DFT results

HSE06 ΔSCF on r²SCAN+rVV10 geometries run on amorphous Al2O3 with 7.2 OH per nm², surface Al atom (bonded to 5 O, and to F of the adsorbate; 1.9 Å below the adsorbate-free surface's top heavy atom) beside intact adsorbed TiF4, coverage 0.90 per nm² (remark: its lab check passed, but had no case like this; one small patch, and a learned potential made the glass; the surface is metastable, as it has a lower form; partly dissociated, with a bond stretched by over 18%; a bond of the surface opens) finished: Al 2p3/2 chemical shift referenced to the substrate's own Al 2p3/2 line = 0.56 eV
PBEsol ΔSCF on r²SCAN+rVV10 geometries run on clean NiAl(110) slab, surface Al atom (bonded to 6 Ni and 4 Al, and to Co of the adsorbate; level with the adsorbate-free surface's top heavy atom) beside intact adsorbed CoCp(CO)2, surface coverage 1.08 nm⁻² (remark: its lab check passed, but had no case like this) finished: Al 2p3/2 chemical shift referenced to the substrate's own Al 2p3/2 line = -0.01 eV
r²SCAN ΔSCF on r²SCAN+rVV10 geometries run on clean AlN(10-10) slab, surface Al atom (bonded to 3 N, and to Cl of the adsorbate; 0.1 Å above the adsorbate-free surface's top heavy atom) beside the adsorbed product of the step MoO2Cl2 → MoO2Cl* + Cl*, surface coverage 1.08 nm⁻² (remark: its lab check passed, but had no case like this; the product may have lower forms) finished: Al 2p3/2 chemical shift referenced to the substrate's own Al 2p3/2 line = 0.98 eV, initial-state Al 2p3/2 chemical shift referenced to the substrate signal = 0.81 eV, final-state component of the Al 2p3/2 CLS (referenced to the substrate line) = 0.17 eV
RPBE ΔSCF on r²SCAN+rVV10 geometries run on bare RuAl(110), Al atom (in AlCl2; bonded to 2 Cl, and to 2 Ru of the surface) of reacted AlCl3 (split into AlCl2 (on Ru) and Cl (on Al and Ru)), coverage 1.00 per nm² (remark: not checked against measurements; other products may be lower) finished: shift in Al 2p3/2 core ionisation energy (binding energy plus adsorbate-free surface work function) relative to aluminum attached to 3 Cl in AlCl3 gas = -4.49 eV
PBEsol ΔSCF on r²SCAN+rVV10 geometries run on Si(100)-(2×1), with one OH and one H on each dimer, and every OH on the same side of the row, Al atom (bonded to 3 C, and to O of the surface) of intact adsorbed AlEt3, coverage 0.85 per nm² (remark: not checked against measurements) finished: ΔEB(Al 2p3/2) vs. gas-phase Al(C2H5)3 (Al bonded to 3 C) = -2.45 eV
PBEsol ΔSCF on r²SCAN+rVV10 geometries run on non-crystalline SiO2 carrying 4.1 Si-CH3 terminations per nm² of surface, Al atom (in C4H10Al; bonded to 2 C, and to O of the surface) of reacted AlEt3 (split into C4H10Al (on O) and C2H5 (on Si)), surface coverage 0.69 nm⁻² (remark: not checked against measurements; one small patch, and a learned potential made the glass; other products may be lower) finished: ΔEB(Al 2p3/2) vs. gas-phase Al(C2H5)3 (Al bonded to 3 C) = 0.15 eV
RPBE ΔSCF on r²SCAN+rVV10 geometries run on gaseous fluorodimethylaluminium (AlMe2F), Al atom (bonded to F and 2 C), free molecule (remark: its lab check passed, but lacked some of these elements) finished: XPS chemical shift of Al 2p3/2 vs. Al bonded to 3 Cl in AlCl3(g) = -2.02 eV
PBEsol ΔSCF on r²SCAN+rVV10 geometries run on clean β-Si3N4(0001) surface, Al atom (bonded to 3 N of the surface) of reacted AlMe2Cl (split into Al (on N), 2 × CH3 (on Si) and Cl (on Si)), surface coverage 0.67 nm⁻² (remark: not checked against measurements; the surface is metastable, as it has a lower form; other products may be lower) finished: Al 2p3/2 binding energy shift relative to Al bonded to 2 C and Cl in gas-phase AlMe2Cl = -0.14 eV
RPBE ΔSCF on r²SCAN+rVV10 geometries run on adsorbate-free Al(111), Al atom (bonded to 3 Cl, and to Al of the surface) of intact adsorbed AlCl3, surface coverage 0.91 nm⁻² (remark: not checked against measurements) finished: shift in Al 2p3/2 core ionisation energy (binding energy plus adsorbate-free surface work function) relative to aluminum attached to 3 Cl in AlCl3 gas = -4.47 eV
RPBE ΔSCF on r²SCAN+rVV10 geometries run on adsorbate-free Cu(111), Al atom (in C3H11AlN; bonded to 2 H and N, and to 3 Cu of the surface) of reacted AlH3(NMe3) (split into C3H11AlN (on Cu) and H (on Cu)), surface coverage 1.14 nm⁻² (remark: not checked against measurements; other products may be lower) finished: core-level Al 2p3/2 binding-energy shift (relative to Al bonded to 3 H and N in gaseous AlH3(NMe3), after adding the adsorbate-free surface's work function) = -0.82 eV
r²SCAN ΔSCF on r²SCAN+rVV10 geometries run on adsorbate-free Ir(111), Al atom (bonded to 2 C and Cl, and to 3 Ir of the surface) of intact adsorbed AlMe2Cl, surface coverage 0.98 nm⁻² (remark: not checked against measurements; partly dissociated, with a bond stretched by over 18%) finished: Al 2p3/2 binding energy shift relative to Al bonded to 2 C and Cl in gas-phase AlMe2Cl, with the work function of the adsorbate-free surface added = -1.97 eV, initial-state part of the Al 2p3/2 shift (relative to Al bonded to 2 C and Cl in gaseous AlMe2Cl, after adding the adsorbate-free surface's work function) = 0.91 eV, final-state (screening) part of the Al 2p3/2 shift (relative to Al bonded to 2 C and Cl in gaseous AlMe2Cl, after adding the adsorbate-free surface's work function) = -2.88 eV
RPBE ΔSCF on r²SCAN+rVV10 geometries run on adsorbate-free Ru(0001), Al atom (in CH3Al; bonded to C, and to 3 Ru of the surface) of reacted AlHMe2 (split into CH4Al (on Ru) and CH3 (on Ru)), surface coverage 0.99 nm⁻² (remark: not checked against measurements; other products may be lower) finished: core-level Al 2p3/2 binding-energy shift (relative to Al bonded to H and 2 C in gaseous AlHMe2, after adding the adsorbate-free surface's work function) = -2.61 eV